formula  system  theory  remark  result
hydroxylated bixbyite Y2O3(111), with 3.1 bridging OH per nm²  C atom (in C2H5S; bonded to 2 H, C and S) of the adsorbed product of the step OH* + EtSH → SEt* + H2O, coverage 0.52 per nm²  HSE06 ΔSCF on r2SCAN+rVV10 geometries  not checked against measurements; the product may have lower forms  core-level C 1s binding-energy shift (relative to C bonded to 2 H, C and S in gaseous EtSH) -1.85 eV
amorphous Si3N4 (NH2: 4.3 nm⁻², NH: 4.3 nm⁻²)  C atom (bonded to H, O and C, and to N of the surface) of intact adsorbed butanal, θ = 0.86 nm⁻²  PBEsol ΔSCF on r2SCAN+rVV10 geometries  not checked against measurements; one small patch, and a learned potential made the glass; the surface is metastable, as it has a lower form; at best metastable, as a reacted form is lower  core-level C 1s binding-energy shift (relative to C bonded to H, O and C in gaseous butanal) -2.46 eV